{"compound": "orthorhombic AgCd₂AlO₄", "space_group": "Pmn2₁, #31", "method": "r²SCAN", "E_f [eV/atom]": -1.63}
{"compound": "orthorhombic Ta₂Rh₅Ge", "space_group": "Pbam, #55", "method": "r²SCAN", "E_f [eV/atom]": -0.62}
{"compound": "rhombohedral Co(ClO₄)₂", "space_group": "R3̄, #148", "method": "r²SCAN", "E_f [eV/atom]": -0.14}
{"compound": "tetragonal Ba₃Ta₂O₇", "space_group": "I4/mmm, #139", "method": "r²SCAN", "E_f [eV/atom]": -3.09}
{"compound": "monoclinic MoTe₁₆Se₇O₅₆", "space_group": "Cm, #8", "method": "HSE06+D3", "E_f [eV/atom]": -0.89}
{"compound": "Zn4Te3Se", "space_group": "I-42m", "method": "r2SCAN+rVV10", "E_f [eV/atom]": -0.59}
{"compound": "orthorhombic InGaS₃", "space_group": "Cmc2₁, #36", "method": "rev-vdW-DF2", "E_f [eV/atom]": -0.66}
{"compound": "monoclinic Nb₅C₄", "space_group": "C2/m, #12", "method": "r²SCAN", "E_f [eV/atom]": -0.67}
{"compound": "orthorhombic Ca₃Ga₂Si₂", "space_group": "Immm, #71", "method": "r²SCAN", "E_f [eV/atom]": -0.61}
{"compound": "triclinic Sr₇ZnMn₄Sb₄O₂₄", "space_group": "P1, #1", "method": "HSE", "E_f [eV/atom]": -2.16}
{"compound": "monoclinic Cu₁₂AuO₄(PO₄)₃", "space_group": "Cm, #8", "method": "r²SCAN", "E_f [eV/atom]": -1.04}
{"compound": "tetragonal LaMg₄Ag₂", "space_group": "P4₂/mnm, #136", "method": "r2SCAN+rVV10", "E_f [eV/atom]": -0.20}
{"compound": "cubic CuP", "space_group": "F4̄3m, #216", "method": "r²SCAN", "E_f [eV/atom]": 0.26}
{"compound": "tetragonal Ta₅Ge₃", "space_group": "I4/mcm, #140", "method": "r²SCAN", "E_f [eV/atom]": -0.42}
{"compound": "trigonal ZnHfN₂", "space_group": "P3m1, #156", "method": "r2SCAN+rVV10", "E_f [eV/atom]": -1.24}
{"compound": "triclinic Ag₈Ir(BC₄N₄)₇(CN)₄", "space_group": "P1, #1", "method": "r²SCAN", "E_f [eV/atom]": 0.32}
{"compound": "Sr16Sc15InO40", "space_group": "Cm", "method": "r²SCAN", "E_f [eV/atom]": -3.36}
{"compound": "PbAlO(BO3)", "space_group": "Pnma", "method": "r²SCAN", "E_f [eV/atom]": -2.53}
{"compound": "Hf3Zn3N", "space_group": "Fd-3m", "method": "r²SCAN", "E_f [eV/atom]": -0.80}
{"compound": "PbCu2Te3", "space_group": "Imm2", "method": "r2SCANh", "E_f [eV/atom]": -0.17}
{"compound": "monoclinic Na₄Sr₂SiAs₄", "space_group": "Cc, #9", "method": "HSE", "E_f [eV/atom]": -0.77}
{"compound": "tetragonal Sr₅Ge₂Bi", "space_group": "I4/mcm, #140", "method": "r2SCAN+rVV10", "E_f [eV/atom]": -0.85}
{"compound": "Zn2InPN4", "space_group": "Pmn21", "method": "HSE", "E_f [eV/atom]": -0.36}
{"compound": "rhombohedral Sb₂TeS₂", "space_group": "R3m, #160", "method": "rev-vdW-DF2", "E_f [eV/atom]": -0.23}